Calculated properties

CH2NH adsorbed on Cu(111)
functional: rev-vdW-DF2
shortest bond from adsorbate N to surface Cu: 2.00 Å
C-H bond length within the adsorbate: 1.10 Å
C-N bond length within the adsorbate: 1.28 Å
N-H bond length within the adsorbate: 1.03 Å